Crystal & Theory & Result \\
\hline
substitutional Ga on Si site 1 (4 Si neighbors) in layer 3 of the a-Ti0.62(Si,Ge)0.38/Si0.5Ge0.5 contact (sample 3) & HSE06 with spin–orbit coupling & bulk-to-site segregation energy -0.19 eV; electron SBH shift 0.326 eV \\
2-fold supercell of the Σ11(113) grain boundary in copper with the atom at the most spacious site replaced by sulfur and the atom at the most crowded site removed & r2SCAN (our DFT code, on a learned potential's structure, transmission mesh ang: 130) & specific resistance γ_R 0.954 fΩ m² \\
B for Si in plane 1 (site 1, with 1 Ti and 4 Si as neighbours) at a contact of amorphous Ti0.50Si0.50 on Si, sample 23 & r2SCAN meta-GGA & volume increase due to the dopant -8.07 Å3; remaining energy difference once the dopant is removed 0.00038 eV; absolute residual volume change after dopant removal 0.027 Å3 \\
Si hop via Si1+–O–Si4+ at the (111) Si/SiO2 interface (model A, across 17, θ_Si–O–Si = 139°) & HSE06 hybrid DFT & formation energy with the atom's chemical potential taken in crystalline Si 3.47 eV; energy difference for the hop (final minus initial) 0.750 eV; E_mig 1.31 eV \\
oxygen on Pt(111) at +1% strain & the mean of r2SCAN and BEEF-vdW & differential adsorption energy of oxygen on going from 1/2 to 1 monolayer 0.42 eV; energy to exchange the top two layers with adsorbed oxygen 0.00 eV atom⁻¹ \\
Al dopant occupying Si site 1 in layer 1 of an amorphous Ti0.50(Si,Ge)0.50 contact to Si0.5Ge0.5 (2 Ge and 2 Si nearest neighbors, sample 13) & HSE06 with spin–orbit coupling & bulk-to-site segregation energy -0.41 eV; electron SBH shift 0.130 eV \\
Σ5(310) grain boundary in molybdenum with carbon replacing the host atom at the small-volume site & LDA (VASP, on a learned potential's structure) & mean segregation energy ΔE_seg per point defect -2.56 eV \\
O adsorbed on monolayer Rh on Ir(111) under -2.5% strain & the mean of r2SCAN and BEEF-vdW & O adsorption energy at 1/4 ML coverage -1.93 eV; perpendicular stretch frequency ν_⊥ of O adatoms at 1/4 ML 501 cm-1; energy to exchange the top two layers with adsorbed oxygen 0.15 eV atom⁻¹ \\
oxygen on a monolayer of Ag on Ag on Au(111) & the mean of r2SCAN and BEEF-vdW & O adsorption energy at 1/4 ML coverage -0.40 eV; work function at 1/4 ML relative to the clean surface 1.27 eV; energy to exchange the top two layers with adsorbed oxygen 0.00 eV atom⁻¹ \\
oxygen on Pd(111) at +2.9% strain & r2SCAN (VASP, four layers) & O adsorption energy at 1/4 ML coverage -1.72 eV; perpendicular stretch frequency ν_⊥ of O adatoms at 1/4 ML 421 cm-1 \\
S for Ge in plane 4 (site 3, with 1 Ge and 3 Si as neighbours) at a contact of amorphous Ti0.33(Si,Ge)0.67 on Si0.5Ge0.5, sample 4 & HSE06 with spin–orbit coupling & bulk-to-site segregation energy -0.57 eV; electron SBH shift -0.296 eV \\
Si-site Al at the junction of amorphous Ti0.50Si0.50 with Si (sample no. 6, layer 1, site no. 3, local environment: 4 Ti, 2 Si) & HSE06 with spin–orbit coupling & bulk-to-site segregation energy -1.14 eV; electron SBH shift 0.100 eV \\
oxygen on Ru(0001) at +2% strain, after 1000 L of O2 at 600 K & kinetic Monte Carlo on r2SCAN (VASP) & O coverage 0.81 ML \\
Sn for Si in plane 3 (site 3, with 4 Si as neighbours) at a contact of amorphous Mo0.33Si0.67 on Si, sample 2 & HSE06 with spin–orbit coupling & bulk-to-site segregation energy -0.29 eV; electron SBH shift 0.132 eV \\
Cu Σ3(112) grain boundary & LDA (SIESTA, on a learned potential's structure, single-ζ, mesh ang: 28, reach ang: 10, transmission mesh ang: 130) & specific resistance γ_R 0.101 fΩ m² \\
oxygen on Re(0001) at -1% strain & the mean of r2SCAN and BEEF-vdW & O adsorption energy at 1/4 ML coverage -3.49 eV; differential E_ad of O (θ from 1/4 to 1/2 ML) -3.36 eV; work function at 1/4 ML relative to the clean surface 0.16 eV; perpendicular stretch frequency ν_⊥ of O adatoms at 1/4 ML 556 cm-1; energy to exchange the top two layers with adsorbed oxygen 0.00 eV atom⁻¹ \\
oxygen on a monolayer of Ru on Tc on Ru(0001) at +2% strain & the mean of r2SCAN and BEEF-vdW & O adsorption energy at 1/4 ML coverage -3.01 eV; differential E_ad of O (θ from 1/4 to 1/2 ML) -2.24 eV; energy to exchange the top two layers with adsorbed oxygen -0.23 eV atom⁻¹ \\
oxygen left on a one-atom-thick ruthenium overlayer on the (111) face of platinum by an exposure of 3 L to O2 at 400 K & the mean of r2SCAN and BEEF-vdW & chemisorption energy of the last oxygen atoms added -3.05 eV; average O adsorption energy -3.07 eV \\
oxygen adsorbed on Sc(0001) strained by +3% & RPA (GPAW, cutoff ev: 380) & O adsorption energy at 1/4 ML coverage -6.66 eV; differential E_ad of O (θ from 1/4 to 1/2 ML) -6.68 eV \\
Σ5(310) tungsten grain boundary with fluorine occupying interstitial position 1 & r2SCAN (CP2K, on a learned potential's structure, mesh ang: 28, transmission mesh ang: 130) & specific resistance γ_R 1.456 fΩ m² \\
oxygen adlayer on a Co(0001) slab at +2% strain with the second metal layer replaced by Ni & the mean of r2SCAN and BEEF-vdW & O adsorption energy at 1/4 ML coverage -2.82 eV; differential E_ad of O (θ from 1/4 to 1/2 ML) -1.80 eV; energy to exchange the top two layers with adsorbed oxygen 0.11 eV atom⁻¹ \\
oxygen left on a one-atom-thick molybdenum overlayer on the (110) face of tungsten by an exposure of 10 L to O2 at 300 K & the mean of r2SCAN and BEEF-vdW & chemisorption energy of the last oxygen atoms added -3.65 eV; average O adsorption energy -3.98 eV \\
In_Si at the a-Ti0.50Si0.50/Si contact (plane 3, site 2, 4 Si neighbours, sample 1) & r2SCAN (VASP, relaxed) & bulk-to-site segregation energy -0.41 eV; electron SBH shift 0.370 eV; volume increase due to the dopant 5.67 Å3 \\
O on a monolayer Ru skin over a Rh interlayer on Ru(0001) & BEEF-vdW (Quantum ESPRESSO, free layers: 2, k points: 12, layers: 4) & O adsorption energy at 1/4 ML coverage -2.78 eV; work function at 1/4 ML relative to the clean surface 0.31 eV \\